Relaxed structures from a DFT study of interstitial O at the perfect basal screw dislocation in GaN (P63mc)

They can include metastable forms and reference structures, such as a clean host or a free molecule. Learned potentials proposed many of the starting structures, and made any amorphous part.

The defect in the perfect supercell (Ga288N288O), relaxed in r2SCAN:
577
Lattice="16.5425 -15.5511 0 16.5425 15.5511 0 0 0 12.7345" pbc="T T T"
N 3.685 -0.641 -0.001
Ga 1.842 -0.005 0
N 18.381 7.137 0
N 20.219 9.728 -0.001
Ga 12.857 10.36 -0.001
Ga 18.38 10.371 0.003
N 18.378 12.325 0.013
Ga 14.699 12.95 -0.001
N 15.631 -13.604 1.587
Ga 17.465 -12.951 1.58
N 11.949 -11.012 1.588
N 17.463 -11.002 1.585
Ga 15.622 -10.38 1.592
Ga 21.143 -10.365 1.586
N 10.113 -8.422 1.589
N 15.623 -8.425 1.59
N 21.137 -8.415 1.587
Ga 11.952 -7.787 1.59
Ga 17.461 -7.785 1.591
Ga 22.974 -7.778 1.589
N 6.445 -5.831 1.588
N 11.954 -5.833 1.589
N 17.461 -5.83 1.59
N 22.969 -5.826 1.589
Ga 10.118 -5.193 1.589
Ga 15.625 -5.193 1.59
Ga 21.131 -5.187 1.589
Ga 26.634 -5.191 1.584
N 4.65 -3.242 1.556
N 10.121 -3.239 1.588
N 15.625 -3.238 1.59
N 21.127 -3.234 1.589
N 26.6 -3.24 1.572
Ga 6.476 -2.595 1.574
Ga 11.958 -2.6 1.589
Ga 17.46 -2.597 1.59
Ga 22.962 -2.595 1.587
Ga 28.423 -2.592 1.557
N 0.928 -0.633 1.604
N 6.463 -0.643 1.582
N 11.957 -0.647 1.589
N 17.463 -0.643 1.59
N 22.969 -0.641 1.588
N 28.468 -0.64 1.577
Ga 4.632 0.007 1.573
Ga 10.121 -0.007 1.588
Ga 15.627 -0.005 1.59
Ga 21.133 -0.002 1.589
Ga 26.636 0 1.584
Ga 32.163 -0.006 1.592
N 10.116 1.946 1.589
N 15.626 1.949 1.59
N 4.612 1.957 1.583
N 21.136 1.952 1.589
N 26.648 1.952 1.587
Ga 6.448 2.593 1.586
Ga 11.952 2.583 1.588
Ga 17.464 2.589 1.59
Ga 22.975 2.589 1.589
Ga 28.49 2.587 1.587
N 6.439 4.544 1.588
N 11.948 4.535 1.587
N 17.465 4.542 1.591
N 22.976 4.542 1.589
Ga 10.11 5.176 1.589
Ga 15.626 5.175 1.587
Ga 21.139 5.181 1.589
Ga 26.654 5.176 1.589
N 10.102 7.128 1.588
N 15.626 7.126 1.585
N 21.141 7.135 1.589
Ga 11.938 7.764 1.586
Ga 17.461 7.776 1.591
Ga 22.982 7.768 1.589
N 11.927 9.713 1.579
N 17.461 9.733 1.598
Ga 15.614 10.354 1.597
Ga 21.152 10.358 1.585
N 15.614 12.308 1.608
Ga 17.46 12.967 1.625
N 29.283 -3.251 3.138
Ga 3.782 -2.586 3.138
Ga 1.91 0.061 3.142
N 18.504 12.318 3.141
Ga 14.556 12.961 3.096
N 18.409 -13.556 3.16
Ga 14.717 -12.996 3.196
N 14.71 -11.031 3.184
N 20.231 -10.995 3.181
Ga 12.873 -10.385 3.182
Ga 18.383 -10.377 3.183
N 12.87 -8.429 3.181
N 18.381 -8.422 3.182
N 23.892 -8.418 3.181
Ga 9.196 -7.784 3.181
Ga 14.707 -7.787 3.182
Ga 20.217 -7.78 3.18
N 9.199 -5.83 3.181
N 14.707 -5.832 3.182
N 20.215 -5.827 3.181
N 25.722 -5.83 3.179
Ga 7.363 -5.19 3.18
Ga 12.871 -5.194 3.181
Ga 18.378 -5.19 3.181
Ga 23.885 -5.187 3.18
N 7.372 -3.236 3.178
N 12.872 -3.24 3.181
N 18.377 -3.236 3.181
N 23.874 -3.235 3.179
Ga 9.209 -2.599 3.18
Ga 14.709 -2.599 3.181
Ga 20.213 -2.596 3.181
Ga 25.709 -2.597 3.177
N 3.734 -0.633 3.164
N 9.206 -0.646 3.18
N 14.71 -0.645 3.181
N 20.216 -0.642 3.181
N 25.723 -0.643 3.179
N 31.198 -0.641 3.152
Ga 7.371 -0.002 3.179
Ga 12.873 -0.007 3.181
Ga 18.38 -0.003 3.182
Ga 23.888 -0.003 3.18
Ga 29.384 0.006 3.176
N 12.871 1.946 3.181
N 7.362 1.95 3.18
N 18.381 1.951 3.182
N 23.892 1.95 3.181
N 29.403 1.954 3.18
Ga 3.701 2.61 3.177
Ga 9.199 2.586 3.181
Ga 14.708 2.587 3.181
Ga 20.218 2.59 3.181
Ga 25.732 2.586 3.181
N 9.193 4.538 3.181
N 14.705 4.541 3.181
N 20.219 4.545 3.181
N 25.734 4.54 3.181
Ga 7.356 5.181 3.18
Ga 12.862 5.169 3.181
Ga 18.381 5.184 3.182
Ga 23.897 5.178 3.181
N 12.853 7.118 3.179
N 18.382 7.141 3.185
N 23.899 7.131 3.182
Ga 14.689 7.746 3.17
Ga 9.186 7.769 3.18
Ga 20.225 7.772 3.182
N 14.673 9.687 3.162
N 20.232 9.724 3.183
Ga 12.836 10.353 3.172
Ga 18.399 10.373 3.18
O 16.135 13.149 4.532
N 15.645 -13.674 4.769
Ga 17.467 -12.987 4.772
N 11.948 -11.015 4.774
N 17.466 -11.023 4.772
Ga 15.629 -10.384 4.772
Ga 21.146 -10.361 4.773
N 10.113 -8.422 4.773
N 15.626 -8.428 4.772
N 21.139 -8.412 4.773
Ga 11.953 -7.789 4.773
Ga 17.462 -7.785 4.773
Ga 22.975 -7.777 4.773
N 6.444 -5.827 4.774
N 11.954 -5.834 4.773
N 17.461 -5.83 4.773
N 22.97 -5.825 4.773
Ga 10.118 -5.193 4.773
Ga 15.625 -5.192 4.773
Ga 21.132 -5.188 4.773
Ga 26.635 -5.19 4.773
N 4.63 -3.227 4.776
N 10.121 -3.239 4.774
N 15.625 -3.238 4.773
N 21.128 -3.235 4.773
N 26.611 -3.239 4.773
Ga 6.469 -2.593 4.775
Ga 11.957 -2.6 4.773
Ga 17.461 -2.597 4.773
Ga 22.963 -2.596 4.773
Ga 28.447 -2.606 4.772
N 28.477 -0.651 4.771
N 6.46 -0.64 4.774
N 11.957 -0.646 4.773
N 17.463 -0.643 4.773
N 22.97 -0.642 4.773
N 1.105 -0.508 4.774
Ga 32.231 -0.153 4.756
Ga 4.624 0.006 4.773
Ga 10.12 -0.007 4.773
Ga 15.627 -0.005 4.773
Ga 21.134 -0.002 4.773
Ga 26.642 -0.008 4.773
N 10.115 1.945 4.773
N 15.626 1.949 4.773
N 26.649 1.946 4.773
N 4.608 1.958 4.773
N 21.136 1.952 4.773
Ga 6.446 2.591 4.773
Ga 11.951 2.582 4.773
Ga 17.463 2.589 4.773
Ga 22.975 2.588 4.773
Ga 28.489 2.584 4.774
N 6.44 4.543 4.773
N 11.946 4.533 4.773
N 17.462 4.544 4.773
N 22.977 4.541 4.773
Ga 10.109 5.176 4.773
Ga 15.624 5.179 4.773
Ga 21.14 5.18 4.773
Ga 26.655 5.176 4.773
N 10.102 7.128 4.773
N 15.619 7.136 4.774
N 21.142 7.134 4.774
Ga 11.939 7.763 4.773
Ga 17.458 7.779 4.772
Ga 22.982 7.77 4.773
N 11.931 9.715 4.772
N 17.448 9.756 4.771
Ga 15.577 10.273 4.775
Ga 21.152 10.366 4.773
N 15.116 12.141 4.812
Ga 17.917 13.119 4.772
Ga 14.721 -12.997 6.345
N 18.408 -13.556 6.385
N 14.711 -11.032 6.36
N 20.23 -10.995 6.365
Ga 12.875 -10.384 6.363
Ga 18.383 -10.378 6.363
N 12.871 -8.428 6.364
N 18.381 -8.422 6.364
N 23.892 -8.418 6.366
Ga 9.196 -7.784 6.365
Ga 14.707 -7.786 6.363
Ga 20.217 -7.78 6.365
N 9.199 -5.83 6.365
N 14.707 -5.832 6.364
N 20.215 -5.827 6.365
N 25.722 -5.83 6.367
Ga 7.363 -5.191 6.367
Ga 12.871 -5.194 6.364
Ga 18.378 -5.19 6.364
Ga 23.885 -5.187 6.366
N 29.282 -3.258 6.409
N 7.372 -3.237 6.37
N 12.872 -3.24 6.365
N 18.377 -3.236 6.364
N 23.875 -3.235 6.367
Ga 3.765 -2.586 6.405
Ga 9.208 -2.599 6.367
Ga 14.709 -2.599 6.364
Ga 20.213 -2.596 6.364
Ga 25.71 -2.598 6.369
N 31.238 -0.678 6.371
N 3.729 -0.635 6.381
N 9.206 -0.646 6.366
N 14.71 -0.645 6.365
N 20.216 -0.642 6.364
N 25.724 -0.644 6.367
Ga 7.371 -0.002 6.368
Ga 12.873 -0.007 6.365
Ga 18.38 -0.003 6.364
Ga 23.888 -0.004 6.365
Ga 29.407 -0.012 6.358
Ga 1.907 0.063 6.405
N 7.361 1.95 6.367
N 12.871 1.946 6.365
N 23.892 1.95 6.365
N 29.413 1.94 6.361
N 18.381 1.951 6.364
Ga 3.7 2.61 6.369
Ga 9.198 2.586 6.366
Ga 14.707 2.587 6.365
Ga 20.218 2.591 6.365
Ga 25.732 2.586 6.364
N 9.193 4.538 6.366
N 14.705 4.541 6.365
N 20.218 4.545 6.365
N 25.734 4.539 6.364
Ga 7.356 5.181 6.366
Ga 12.862 5.17 6.366
Ga 18.381 5.185 6.364
Ga 23.897 5.178 6.364
N 12.852 7.119 6.367
N 18.38 7.142 6.362
N 23.899 7.131 6.365
Ga 14.688 7.747 6.377
Ga 9.186 7.769 6.366
Ga 20.223 7.774 6.364
N 14.67 9.69 6.387
N 20.226 9.728 6.363
Ga 12.829 10.346 6.377
Ga 18.389 10.368 6.365
N 18.464 12.32 6.404
Ga 14.554 12.934 6.466
N 0.935 -0.633 7.949
Ga 32.171 -0.012 7.946
Ga 17.461 12.97 7.948
N 15.631 -13.611 7.954
Ga 17.465 -12.952 7.966
N 11.951 -11.017 7.955
N 17.463 -11.004 7.96
Ga 15.623 -10.38 7.952
Ga 21.143 -10.365 7.96
N 10.114 -8.423 7.956
N 15.624 -8.425 7.955
N 21.137 -8.415 7.958
Ga 11.953 -7.787 7.955
Ga 17.461 -7.785 7.955
Ga 22.974 -7.778 7.958
N 6.442 -5.83 7.958
N 11.954 -5.833 7.956
N 17.461 -5.831 7.956
N 22.969 -5.826 7.958
Ga 10.117 -5.193 7.957
Ga 15.625 -5.192 7.956
Ga 21.132 -5.188 7.957
Ga 26.633 -5.192 7.964
N 4.637 -3.241 7.986
N 10.121 -3.239 7.959
N 15.625 -3.238 7.956
N 21.127 -3.234 7.957
N 26.602 -3.241 7.974
Ga 6.468 -2.596 7.97
Ga 11.957 -2.6 7.957
Ga 17.46 -2.597 7.955
Ga 22.962 -2.595 7.958
Ga 28.425 -2.596 7.991
N 6.46 -0.643 7.964
N 11.957 -0.647 7.957
N 17.463 -0.643 7.956
N 22.969 -0.641 7.957
N 28.48 -0.644 7.959
Ga 4.629 0.006 7.973
Ga 10.121 -0.007 7.958
Ga 15.627 -0.005 7.956
Ga 21.133 -0.002 7.956
Ga 26.644 -0.002 7.957
N 10.116 1.946 7.958
N 15.626 1.949 7.956
N 26.652 1.949 7.956
N 4.611 1.956 7.963
N 21.136 1.952 7.956
Ga 6.447 2.592 7.96
Ga 11.952 2.584 7.958
Ga 17.464 2.589 7.956
Ga 22.974 2.589 7.956
Ga 28.495 2.581 7.953
N 6.439 4.543 7.958
N 11.948 4.536 7.96
N 17.465 4.543 7.956
N 22.976 4.542 7.956
Ga 10.109 5.176 7.958
Ga 15.626 5.175 7.959
Ga 21.139 5.182 7.957
Ga 26.656 5.174 7.955
N 10.101 7.127 7.959
N 15.625 7.127 7.962
N 21.14 7.136 7.957
Ga 11.938 7.761 7.963
Ga 17.46 7.775 7.956
Ga 22.981 7.768 7.957
N 11.925 9.71 7.971
N 17.46 9.732 7.952
Ga 15.615 10.354 7.955
Ga 21.149 10.358 7.962
N 15.62 12.309 7.96
Ga 14.708 -12.97 9.543
N 14.707 -11.017 9.547
N 20.221 -11.008 9.549
Ga 12.87 -10.379 9.547
N 12.869 -8.425 9.548
N 18.381 -8.417 9.549
N 23.891 -8.419 9.55
Ga 9.196 -7.784 9.548
Ga 14.707 -7.786 9.547
Ga 20.217 -7.778 9.549
N 9.198 -5.831 9.549
N 14.708 -5.832 9.548
N 20.214 -5.826 9.548
Ga 12.872 -5.194 9.547
Ga 18.377 -5.189 9.547
N 12.875 -3.24 9.547
N 18.375 -3.236 9.547
Ga 14.71 -2.599 9.547
Ga 20.21 -2.595 9.547
N 3.686 -0.64 9.55
N 14.711 -0.645 9.548
N 20.215 -0.641 9.547
N 25.723 -0.641 9.55
N 31.25 -0.648 9.545
Ga 12.875 -0.007 9.548
Ga 18.379 -0.003 9.548
Ga 23.887 -0.001 9.549
Ga 29.408 -0.009 9.546
N 12.872 1.946 9.549
N 29.411 1.944 9.547
N 18.38 1.951 9.548
N 23.893 1.952 9.548
Ga 14.708 2.585 9.549
Ga 20.218 2.59 9.548
Ga 25.733 2.587 9.547
N 20.219 4.544 9.548
N 25.734 4.54 9.547
Ga 12.868 5.175 9.55
Ga 18.381 5.183 9.549
Ga 23.897 5.178 9.548
N 18.38 7.137 9.548
N 23.898 7.132 9.549
Ga 20.219 7.773 9.549
N 20.218 9.727 9.549
Ga 18.38 10.369 9.548
N 18.381 12.323 9.546
N 18.388 -13.601 9.552
Ga 18.382 -10.369 9.55
N 25.719 -5.831 9.554
Ga 7.362 -5.192 9.551
Ga 23.883 -5.188 9.551
N 7.373 -3.239 9.558
N 23.871 -3.235 9.554
N 29.399 -3.238 9.552
Ga 3.682 -2.593 9.554
Ga 9.208 -2.599 9.553
Ga 25.703 -2.594 9.56
N 9.206 -0.646 9.551
Ga 1.845 -0.003 9.553
Ga 7.371 -0.003 9.555
N 7.363 1.949 9.552
Ga 3.683 2.591 9.55
Ga 9.199 2.587 9.55
N 9.193 4.539 9.55
N 14.707 4.538 9.55
Ga 7.355 5.18 9.55
N 12.865 7.128 9.551
Ga 9.185 7.769 9.551
Ga 14.702 7.769 9.551
N 14.699 9.723 9.552
Ga 12.857 10.359 9.551
Ga 14.7 12.952 9.561
N 15.627 -13.605 11.139
Ga 17.465 -12.965 11.141
N 11.949 -11.014 11.139
N 17.464 -11.012 11.14
Ga 15.625 -10.377 11.139
Ga 21.139 -10.37 11.14
N 10.113 -8.422 11.14
N 15.625 -8.423 11.139
N 21.135 -8.418 11.14
Ga 11.952 -7.786 11.139
Ga 17.461 -7.78 11.14
Ga 22.971 -7.78 11.14
N 6.436 -5.827 11.14
N 11.955 -5.832 11.14
N 17.461 -5.828 11.14
N 22.965 -5.828 11.14
Ga 10.119 -5.194 11.14
Ga 15.624 -5.191 11.14
Ga 21.129 -5.187 11.14
Ga 26.642 -5.189 11.141
N 4.602 -3.234 11.142
N 10.127 -3.241 11.139
N 15.624 -3.238 11.14
N 21.121 -3.234 11.14
N 26.639 -3.235 11.14
Ga 6.444 -2.598 11.141
Ga 11.961 -2.6 11.14
Ga 17.46 -2.597 11.14
Ga 22.954 -2.593 11.14
Ga 28.479 -2.598 11.141
N 0.923 -0.644 11.142
N 6.444 -0.644 11.141
N 11.96 -0.647 11.14
N 17.463 -0.643 11.14
N 22.966 -0.64 11.139
N 28.486 -0.645 11.138
Ga 4.605 -0.003 11.142
Ga 10.125 -0.006 11.14
Ga 15.627 -0.006 11.14
Ga 21.131 -0.001 11.139
Ga 26.647 -0.004 11.139
Ga 32.167 -0.006 11.139
N 4.603 1.95 11.14
N 10.119 1.947 11.14
N 15.627 1.948 11.14
N 26.652 1.949 11.139
N 21.135 1.952 11.14
Ga 6.44 2.589 11.14
Ga 11.954 2.585 11.14
Ga 17.463 2.589 11.14
Ga 22.974 2.59 11.139
Ga 28.492 2.583 11.139
N 6.435 4.541 11.14
N 11.95 4.537 11.141
N 17.463 4.543 11.14
N 22.976 4.543 11.139
Ga 10.112 5.178 11.14
Ga 15.625 5.18 11.141
Ga 21.139 5.182 11.14
Ga 26.655 5.176 11.139
N 10.108 7.13 11.141
N 15.624 7.133 11.141
N 21.139 7.135 11.14
Ga 11.944 7.769 11.141
Ga 17.462 7.775 11.141
Ga 22.979 7.77 11.14
N 11.939 9.722 11.142
N 17.462 9.729 11.142
Ga 15.62 10.36 11.143
Ga 21.141 10.364 11.141
N 15.624 12.313 11.147
Ga 17.464 12.955 11.147
N 18.388 -13.603 12.73
Ga 14.706 -12.967 12.733
N 14.706 -11.014 12.731
N 20.221 -11.008 12.732
Ga 12.869 -10.376 12.731
Ga 18.382 -10.368 12.73
N 12.869 -8.423 12.731
N 18.381 -8.417 12.731
N 23.891 -8.419 12.731
Ga 9.196 -7.784 12.731
Ga 14.707 -7.786 12.732
Ga 20.217 -7.778 12.731
N 9.199 -5.831 12.731
N 14.708 -5.832 12.732
N 20.214 -5.826 12.732
N 25.719 -5.831 12.728
Ga 7.363 -5.192 12.729
Ga 12.872 -5.194 12.732
Ga 18.377 -5.189 12.733
Ga 23.883 -5.188 12.73
N 7.378 -3.24 12.721
N 12.874 -3.24 12.732
N 18.375 -3.236 12.733
N 23.87 -3.235 12.726
N 29.398 -3.237 12.731
Ga 3.681 -2.594 12.732
Ga 9.211 -2.599 12.727
Ga 14.71 -2.599 12.732
Ga 20.21 -2.595 12.733
Ga 25.702 -2.594 12.72
N 9.207 -0.646 12.729
N 14.711 -0.645 12.732
N 20.215 -0.641 12.732
N 25.719 -0.641 12.726
N 31.248 -0.648 12.729
Ga 7.373 -0.003 12.726
Ga 12.875 -0.007 12.732
Ga 18.379 -0.003 12.732
Ga 23.885 -0.001 12.729
Ga 29.406 -0.007 12.731
N 7.364 1.949 12.729
N 12.872 1.946 12.732
N 29.41 1.946 12.731
N 18.381 1.951 12.732
N 23.892 1.952 12.731
Ga 3.682 2.591 12.73
Ga 9.2 2.587 12.73
Ga 14.708 2.585 12.732
Ga 20.218 2.59 12.732
Ga 25.731 2.588 12.73
N 9.193 4.539 12.731
N 14.706 4.538 12.731
N 20.219 4.544 12.732
N 25.734 4.541 12.731
Ga 7.355 5.18 12.731
Ga 12.868 5.176 12.732
Ga 18.382 5.183 12.733
Ga 23.897 5.179 12.731
N 12.865 7.128 12.732
N 23.898 7.131 12.731
Ga 9.185 7.769 12.73
Ga 14.702 7.769 12.732
Ga 20.22 7.774 12.732
N 14.699 9.722 12.733
